- Ni(iPr-amd)2 adsorbed on Al/Ni-terminated NiAl(110) precovered with 8.5 H per nm², 1.64 nm² cell, iPr-amd: N,N'-diisopropylacetamidinate: rev-vdW-DF2 shortest Ni–Al bond length between adsorbate and surface 2.60 Å, minimum Ni(ads)-Ni(surf) bond distance 2.65 Å